Calculated properties

tetragonal NbPb$_2$YO$_6$ (P4/mmm) by r2SCAN meta-GGA -> density 7.808 g/cm³, mean distance to the nearest neighbour 2.191 Å, lattice constant a 4.202 Å, lattice constant c 8.337 Å, mean distance from the Y site to its 6 nearest neighbours 2.151 Å
tetragonal In$_2$SnSe$_4$ (I-4m2) by r2SCAN meta-GGA -> density 5.978 g/cm³, mean distance to the nearest neighbour 2.704 Å, lattice constant a 5.782 Å, lattice constant c 11.04 Å, mean distance from the In site to its 6 nearest neighbours 2.823 Å
KLaHfO4 (P4/nmm) by r2SCAN meta-GGA -> density 6.381 g/cm³, mean distance to the nearest neighbour 2.167 Å, lattice constant a 3.978 Å, lattice constant c 13.83 Å, mean distance from the Hf site to its 5 nearest neighbours 2.021 Å
trigonal SrGe$_2$Si$_2$ (P-3m1) by r2SCAN meta-GGA -> density 4.189 g/cm³, mean distance to the nearest neighbour 2.604 Å, lattice constant a 4.388 Å, lattice constant c 6.872 Å, mean distance from the Ge site to its 4 nearest neighbours 2.541 Å
hexagonal NbLiO$_2$ (P-6m2) by DFT (PBEsol) -> density 5.532 g/cm³, mean distance to the nearest neighbour 2.056 Å, lattice constant a 2.860 Å, lattice constant c 22.34 Å
tetragonal Ag$_2$CeP$_2$ (P4/nmm) by DFT (PBEsol) -> density 7.312 g/cm³, mean distance to the nearest neighbour 2.581 Å, lattice constant a 4.434 Å, lattice constant c 9.650 Å, mean distance from the Ag site to its first shell of neighbours 2.518 Å
BaZnVO4 (#107) by DFT-LDA -> density 5.605 g/cm³, mean distance to the nearest neighbour 2.003 Å, lattice constant a 3.783 Å, lattice constant c 13.15 Å, mean distance from the Zn site to its 9 nearest neighbours 2.529 Å
cubic Ag$_2$CdGe (Fm-3m) by DFT (PBE) -> density 8.594 g/cm³, mean distance to the nearest neighbour 2.930 Å, lattice constant a 6.766 Å, mean distance from the Cd site to its 8 nearest neighbours 2.930 Å